First-principles data

Q: What does r²SCAN+rVV10 give for a surface Ta atom (bonded to H and 10 Ta, and to B of the adsorbate; level with the adsorbate-free surface's top heavy atom; one of 2 alike) beside reacted B2H6 (split into 2 × BH2 (on Ta) and 2 × H (on Ta)) on Ta(110) (clean surface) (adsorbate coverage of 0.81 per nm²) (remark: other products may be lower)?
A: The bond length d(Ta-H) is 2.03 Å, the smallest bonded Ta–Ta distance is 2.80 Å, the largest bonded Ta–Ta distance is 3.36 Å and the Ta–B(ads) bond length is 2.46 Å.